Calculations on 2H-MoS2 (P63/mmc) substitutionally doped with nitrogen to 5.8×10²⁰ cm⁻³ (1.56% of the sulfur sites) (bulk layered material, ordered neutral dopants, lattice constants fixed at pristine r2SCAN+rVV10 values, SOC neglected) with r2SCAN on r2SCAN+rVV10 geometries (remark: not checked against measurements) yield a calculated energy gap of the pure host crystal of 1.030 eV. Calculations on Sb-site-doped GaSb (F-43m) with 5.5×10²⁰ C atoms per cm³ (3.12% of that sublattice) (periodic doping, neutral charge state, lattice vectors held at pristine r2SCAN+rVV10 values, SOC off) with DFT (r2SCAN) (remark: not checked against measurements) yield a calculated energy gap of the pure host crystal of 0.506 eV. With HSE06 on r2SCAN geometries, we obtain for Zn2SnO4 (P4122) doped to 3.1×10²¹ cm⁻³ with Zr on the Zn sublattice (12.5% of sites) (periodic supercell, dopant charge state q = 0, site next to 4 O, undoped r2SCAN cell parameters, site point group 1, SOC not included) (remark: not checked against measurements) a calculated energy gap of the pure host crystal of 3.228 eV. Calculations on InAlP2 (P-4m2) with O on 6.25% of the P sites (1.4×10²¹ cm⁻³) (ordered alloy, periodic array of neutral dopants, at the undoped r2SCAN lattice, no spin-orbit coupling) with DFT (r2SCAN) (remark: not checked against measurements) yield a calculated energy gap of the pure host crystal of 1.920 eV. Calculations on the 3C polytype of SiC (F-43m) with lead substituting for 6.25% of the silicon at a dopant density of 3.0×10²¹ cm⁻³ (periodic charge-neutral doping, pristine r2SCAN lattice constants, SOC not included) with TASK on r2SCAN geometries (remark: not checked against measurements) yield a calculated energy gap of the pure host crystal of 1.990 eV and a calculated HOMO–LUMO gap of the doped supercell over the sampled k-points of 2.072 eV. With TASK on r2SCAN+rVV10 geometries, we obtain for 2H-WSe2:V (P63/mmc, 12.5% W-site substitution, [V] = 2.0×10²¹ cm⁻³) (bulk layered material, ordered neutral dopants, lattice constants fixed at pristine r2SCAN+rVV10 values, SOC neglected) (remark: not checked against measurements) a calculated energy gap of the pure host crystal of 1.395 eV. Calculations on AlN:Ge (P63mc, [Ge] = 3.0×10²¹ cm⁻³, 6.25% of Al sites) (periodic charge-neutral doping, pristine r2SCAN lattice constants, SOC not included) with HSE06 on r2SCAN geometries (remark: not checked against measurements) yield a calculated energy gap of the pure host crystal of 5.584 eV. With HSE06 on r2SCAN geometries, we obtain for InGaZnO4 in the R3m structure with 11.1% Se occupancy of the Ga positions (dopant density 1.4×10²¹ cm⁻³) (periodically doped crystal, Ga and Zn segregated by layer, neutral dopants in a Cs configuration, cell held at the pristine r2SCAN size and shape, no spin-orbit interaction) (remark: not checked against measurements) a calculated energy gap of the pure host crystal of 2.995 eV.